compound & functional & remark & result & experiment \\
\hline
Sc on SiGe(110) & r2SCAN with HSE06 band edges & - & electron barrier 0.458 eV; hole barrier 0.576 eV & - \\
amorphous P0.8In0.2O2.3 on GaN & r2SCAN with hybrid band edges & a learned potential made the glass; this method failed a lab check: barrier for electrons & electron barrier 3.45 eV & - \\
YSi/In$_{2}$AsP(001) & r2SCAN with HSE06 band edges & this method failed a lab check: a barrier's change between two contacts on one III–V crystal; this method failed a lab check: a barrier's change between two nitrides or other such compounds on Si or Ge & electron barrier -0.124 eV; hole barrier 0.874 eV & - \\
Fm-3m Pt(111) on P3121 GeO2(10-10), fit 2 & r2SCAN+rVV10 with HSE06 band edges & this method failed a lab check: a barrier's change between two metals on one substrate & electron barrier 2.37 eV; hole barrier 3.06 eV & - \\
I4/mmm TaNi2(001) on P42/nmc ZrO2(001) & r2SCAN+rVV10 with HSE06 band edges & this method failed a lab check: a barrier's change between two metals on one substrate & electron barrier 1.48 eV; hole barrier 4.21 eV & - \\
Fm-3m LaMg3(100) on Pnma Ba3GeO(010) & r2SCAN+rVV10 with HSE06 band edges & this method failed a lab check: a barrier's change between two metals on one substrate & electron barrier 0.0371 eV; hole barrier 0.543 eV & - \\
interface between Ag(001) and ZnO(10−10) & r2SCAN+rVV10 with HSE06 band edges & - & electron barrier 0.283 eV & Ag on ZnO: Schottky barrier for electrons 0.89 eV ((11-20) face, 298 K, n-type, MOCVD epitaxial film, I-V-T) \\
1L-WSSe (Se side down)/Mg(10-10) interface & r2SCAN+rVV10 with HSE06 band edges & this method failed a lab check: a barrier's change between two contacts, against spectra & electron barrier 0.609 eV; hole barrier 1.32 eV & - \\
Fe(100)/SrTiO$_{3}$(100) & r2SCAN+rVV10 with HSE06 band edges & this method failed a lab check: a barrier's change between two metals on one substrate & electron barrier 0.762 eV; hole barrier 2.57 eV & - \\
Ho/InGaP$_{2}$(001) & r2SCAN with HSE06 band edges & this method failed a lab check: a barrier's change between two contacts on one III–V crystal; this method failed a lab check: a barrier's change between two nitrides or other such compounds on Si or Ge; 4f levels left out & electron barrier 0.273 eV; hole barrier 1.46 eV & - \\
TaP(103)/KSmS$_{2}$(10-11) & r2SCAN+rVV10 with HSE06 band edges & this method failed a lab check: a barrier's change between two metals on one substrate; 4f levels left out & electron barrier 1.04 eV; hole barrier 2.06 eV & - \\
Pt(100)/SrZn$_{2}$P$_{2}$(10-11), coincidence cell 3 & r2SCAN+rVV10 with HSE06 band edges & this method failed a lab check: a barrier's change between two metals on one substrate & electron barrier 0.506 eV; hole barrier 0.940 eV & - \\
Zr$_{5}$Al$_{3}$C(10-10)/Bi$_{2}$Al$_{4}$O$_{9}$(100) & r2SCAN+rVV10 with HSE06 band edges & this method failed a lab check: a barrier's change between two metals on one substrate & electron barrier 0.283 eV; hole barrier 3.58 eV & - \\
R-3m Sb(0001) on Fd-3m C(111) & r2SCAN+rVV10 with HSE06 band edges & this method failed a lab check: a barrier's change between two metals on one substrate & electron barrier 4.37 eV; hole barrier 0.932 eV & - \\
Mg(10-10)/HfO$_{2}$(011) [Pbca], coincidence cell 4 & r2SCAN+rVV10 with HSE06 band edges & this method failed a lab check: a barrier's change between two metals on one substrate & electron barrier 1.03 eV; hole barrier 4.98 eV & - \\
GdSb(100)/SrMg$_{2}$N$_{2}$(0001), coincidence cell 3 & r2SCAN+rVV10 with HSE06 band edges & this method failed a lab check: a barrier's change between two metals on one substrate; 4f levels left out & electron barrier 1.48 eV; hole barrier 1.47 eV & - \\
RhSi(111)/WSe$_{2}$(0001) & r2SCAN+rVV10 with HSE06 band edges & this method failed a lab check: a barrier's change between two metals on one substrate & electron barrier 0.610 eV; hole barrier 0.805 eV & - \\
Fm-3m CoSi2(111) on Pmn21 Ag3PSe4(110) & r2SCAN+rVV10 with HSE06 band edges & this method failed a lab check: a barrier's change between two metals on one substrate & electron barrier 0.827 eV; hole barrier 0.500 eV & - \\
TiAl(101)/ZnSe(110), coincidence cell 2 & r2SCAN+rVV10 with HSE06 band edges & this method failed a lab check: a barrier's change between two metals on one substrate & electron barrier 0.363 eV; hole barrier 1.98 eV & - \\
Fm-3m Co(111) on Fm-3m Rb2SnCl6(111) & r2SCAN+rVV10 with HSE06 band edges & this method failed a lab check: a barrier's change between two metals on one substrate & electron barrier 0.318 eV; hole barrier 3.46 eV & - \\
Pt(111)/Ta$_{2}$O$_{5}$(100) & r2SCAN+rVV10 with HSE06 band edges & this method failed a lab check: a barrier's change between two metals on one substrate & electron barrier 1.20 eV; hole barrier 3.49 eV & Pt on Ta2O5: Schottky barrier for electrons 0.7 eV (film, in Pt/Ta2O5/HfO2-x/Ti memristor stack) \\
Ta$_{0.6}$Al$_{0.4}$O$_{2.1}$–4H-SiC interface & r2SCAN with hybrid band edges & a learned potential made the glass; this method failed a lab check: barrier for electrons & electron barrier 0.758 eV & - \\
Fm-3m Pb(111) on Pnnm CaCl2(010), fit 3 & r2SCAN+rVV10 with HSE06 band edges & this method failed a lab check: a barrier's change between two metals on one substrate & electron barrier 2.43 eV; hole barrier 4.61 eV & - \\
Re(0001)/PrAlO$_{3}$(0001) & r2SCAN+rVV10 with HSE06 band edges & this method failed a lab check: a barrier's change between two metals on one substrate; 4f levels left out & electron barrier 1.39 eV; hole barrier 4.05 eV & - \\
interface between Rh(111) and anatase-type TiO$_{2}$(101) & r2SCAN+rVV10 with HSE06 band edges & - & electron barrier 0.424 eV & Rh on TiO2 (rutile): Schottky barrier for electrons 0 eV (n-type, in hydrogen atmosphere) \\
Re(10-10)/InGaP$_{2}$(001) [zincblende (100)] & r2SCAN+rVV10 with HSE06 band edges & this method failed a lab check: a barrier's change between two metals on one substrate & electron barrier 0.754 eV; hole barrier 1.03 eV & - \\
P6/mmm LaGa2(10-12) on Pnma GdAlO3(100) & r2SCAN+rVV10 with HSE06 band edges & this method failed a lab check: a barrier's change between two metals on one substrate; 4f levels left out & electron barrier 2.31 eV; hole barrier 4.52 eV & - \\
interface between Mo(110) and LiCl(110) & r2SCAN+rVV10 with HSE06 band edges & - & electron barrier 2.95 eV & - \\
Au(110)/BaZnOS(011), coincidence cell 3 & r2SCAN+rVV10 with HSE06 band edges & this method failed a lab check: a barrier's change between two metals on one substrate & electron barrier 2.05 eV; hole barrier 1.33 eV & - \\
ErAs/InP(001) & r2SCAN with HSE06 band edges & this method failed a lab check: a barrier's change between two contacts on one III–V crystal; this method failed a lab check: a barrier's change between two nitrides or other such compounds on Si or Ge; 4f levels left out & electron barrier -0.297 eV; hole barrier 1.63 eV & - \\
SiTe$_{2}$(0001)/In$_{2}$Ge$_{2}$O$_{7}$(110), coincidence cell 3 & r2SCAN+rVV10 with HSE06 band edges & this method failed a lab check: a barrier's change between two metals on one substrate & electron barrier 0.492 eV; hole barrier 3.39 eV & - \\
Er$_{3}$Si$_{5}$/AlGaAs$_{2}$(001) & r2SCAN with HSE06 band edges & this method failed a lab check: a barrier's change between two contacts on one III–V crystal; this method failed a lab check: a barrier's change between two nitrides or other such compounds on Si or Ge; 4f levels left out & electron barrier 0.407 eV; hole barrier 1.33 eV & - \\